First-principles data

Within r2SCAN+rVV10, KPb₄S₅(101) in C2/m is found to have a surface energy of 0.34 J m⁻².

Within DFT-r2SCAN, TaNi₅Cu₂(116) in I4/mmm (spin polarisation off) is found to have a surface energy of 2.30 J m⁻².

Within r2SCAN+U, the (10-11) surface of KNiIO6 in P312 (no spin) (remark: may be polar) is found to have a surface energy of 0.71 J m⁻².

Within r2SCAN+rVV10, Tl₂SnTeSe₄(211) in I4/mcm is found to have a surface energy of 0.38 J m⁻².

EuGe2-type calcium disilicide(11-22) was studied in r2SCAN+rVV10, where its surface energy equals 0.89 J m⁻².

The (100) surface of HgIn6Te4 in P-1 was studied in r2SCAN+rVV10 (remark: perhaps lowered by a distortion), where its surface energy equals 0.34 J m⁻².

The (100) surface of LiAgGa2Te4 in I-4 was studied in DFT-r2SCAN, where its surface energy equals 0.41 J m⁻².

The (10-12) surface of LuTa7O19 in P-6c2 was studied in DFT-r2SCAN, where its surface energy equals 1.25 J m⁻².

Within DFT-r2SCAN, magnesium orthovanadate(02-21) in R-3m is found to have a surface energy of 1.04 J m⁻².

Within DFT-r2SCAN, Nb₆InSb(211) in Pm-3 is found to have a surface energy of 1.95 J m⁻².

The (210) facet of stishovite (silica) in P4₂/mnm was studied in DFT-r2SCAN, where its surface energy equals 1.68 J m⁻². In experiments on SiO2 (amorphous), the mean surface energy is 0.27 J/m² (surface enthalpy).

Within DFT-r2SCAN, Ta₂MnFe₃(10-12) in P6₃/mmc is found to have a surface energy of 2.85 J m⁻².

Within DFT-r2SCAN, ScNi₂Ge(311) in Fm-3m (spin polarisation off) (remark: perhaps lowered by a distortion) is found to have a surface energy of 1.57 J m⁻².

ZnTiNb₂O₈(100) in P2 was studied in DFT-r2SCAN, where its surface energy equals 1.22 J m⁻².

SmCOB(010) in Cm was studied in DFT-r2SCAN, where its surface energy equals 2.16 J m⁻².

Within r2SCAN+rVV10, ZnBe₂Te₃(100) in Imm2 is found to have a surface energy of 0.51 J m⁻².

Within DFT-r2SCAN, calcium gallogermanate(110) in C2 is found to have a surface energy of 1.17 J m⁻².

Within DFT-r2SCAN, Zr₄FePt(332) in I422 is found to have a surface energy of 1.84 J m⁻².

Within DFT-r2SCAN, Mg₃Fe₃(PO₄)₄(01-1) in P1 is found to have a surface energy of 0.57 J m⁻².

Within DFT-r2SCAN, LaPS(101) in Pnma is found to have a surface energy of 0.60 J m⁻².

Within r2SCAN+rVV10, BiCuP₂Se₆(10-13) in P-31c (remark: perhaps lowered by a distortion) is found to have a surface energy of 0.31 J m⁻².

Within r2SCAN+rVV10, the (010) surface of Ag2HgSiTe3S in Cm is found to have a surface energy of 0.44 J m⁻².

SnSe₃(10-2) in P2₁/m was studied in r2SCAN+rVV10, where its surface energy equals 0.29 J m⁻².

YHf₂N₂(105) in Immm was studied in DFT-r2SCAN, where its surface energy equals 1.65 J m⁻².